First-principles data

With r²SCAN, we obtain for monoclinic Nb7C6 (C2/m) a density of 7.64 g/cc, an energy above the convex hull of competing phases of 4 meV/atom, an atomisation energy per atom of 7.67 eV per atom and a D(E_F) of 0.35 per eV per atom.
With HSE06+D3, we obtain for CdCl2·H2O (C2/m) a calculated minimum direct band gap of 1.67 eV, a calculated band gap including spin-orbit coupling of 1.52 eV, a density of 3.28 g/cc and an energy above the convex hull of competing phases of 58 meV/atom.
With HSE06, we obtain for triclinic Mo16RuMg7O56 (P1) a calculated VBM–CBM gap of 2.32 eV.
Calculations on triclinic Pb2Ca7Ge7F48 (P1) with r²SCAN yield a total magnetic moment per atom of 0.00 Bohr magnetons per atom.
With r²SCAN, we obtain for Ti2TcFe (Fm-3m) a density of 7.43 g/cc, an energy above the convex hull of competing phases of 6 meV/atom, an atomisation energy per atom of 5.45 eV per atom and a D(E_F) of 0.47 per eV per atom.
Calculations on Ca6PtGa2 (P-62m) with r²SCAN yield a density of 3.72 g/cc, an energy above the convex hull of competing phases of 53 meV/atom, an atomisation energy per atom of 3.15 eV per atom and a D(E_F) of 0.81 per eV per atom.
With HSE06, we obtain for Mg2TiGeO6 (R3) a total magnetic moment per atom of 0.00 Bohr magnetons per atom.
With rev-vdW-DF2, we obtain for tetragonal ScSe3 (P4/ncc) a total magnetic moment per atom of 0.00 Bohr magnetons per atom.